Computed values

| compound | symmetry | system | theory | remark | result |
|---|---|---|---|---|---|
| LiBa2Fe2N3 | C2/c, monoclinic | evaluated at temperature T = 300 K | r2SCAN | - | size of cubic forces relative to harmonic forces in per cent for classical thermal motion 21; percent of heat-carrying phonon scattering due to four-phonon processes 5; off-diagonal contribution to lattice thermal conductivity in percent 6 |
| CsZnBP2O8 | P-1, triclinic | - | r2SCAN | - | root-mean-square displacement of Cs along one axis at 298 K 0.164 Å; root-mean-square displacement of Zn along one axis at 298 K 0.105 Å; root-mean-square displacement of B along one axis at 298 K 0.096 Å; root-mean-square displacement of P along one axis at 298 K 0.093 Å; root-mean-square displacement of O along one axis at 298 K 0.120 Å |
| Ru2HfSi | Fm-3m, cubic | holes | r²SCAN+SOC | The undoped crystal's own electrons and holes change the coefficient by 10 μV/K or more up to 10¹⁹ per cm³ at 600 K and up to 10¹⁹ at 900 K, and the second set's often at heavier doping and lower temperature too. Those values hang on the gap, and on giving electrons and holes the same relaxation time. HSE06 gives these bands a gap of 0.80 eV | maximum PF/τ at 300 K 4.7 ×10¹⁰ W/(m K² s); maximum PF/τ at 600 K 14 ×10¹⁰ W/(m K² s); maximum PF/τ at 900 K 25 ×10¹⁰ W/(m K² s) |
| TmBi2O4I | P4/mmm, tetragonal | holes | HSE06 | - | Seebeck coefficient (1e+18 cm⁻³ doping, 900 K) 714 μV K⁻¹; Seebeck coefficient (1e+19 cm⁻³ doping, 900 K) 516 μV K⁻¹; Seebeck coefficient (1e+20 cm⁻³ doping, 900 K) 319 μV K⁻¹; Seebeck coefficient (1e+21 cm⁻³ doping, 900 K) 140 μV K⁻¹ |
| Dy6FeTe2 | P-62m, hexagonal | - | r²SCAN+rVV10 | - | root-mean-square displacement of Dy along one axis at 0 K 0.036 Å; root-mean-square displacement of Fe along one axis at 0 K 0.050 Å; root-mean-square displacement of Te along one axis at 0 K 0.037 Å |
| TmCrO4 | I4122 | - | r²SCAN+U and HSE06 | signs depend on the cell's orientation | e14 coefficient 0.13 C m⁻² |
| BeCN2 | I-4m2, tetragonal | evaluated at temperature T = 300 K | r2SCAN | - | lattice thermal conductivity (κl) along [100] 63 W/mK; LTC along the b-axis 63 W/mK; LTC along the c-axis 50 W/mK |
| Ca2BiNbO6 | Cmc21 | - | r2SCAN | - | mean onsite force constant of the calcium atoms 122 N/m; mean onsite force constant of the bismuth atoms 231 N/m; mean onsite force constant of the niobium atoms 755 N/m; mean onsite force constant of the oxygen atoms 189 N/m |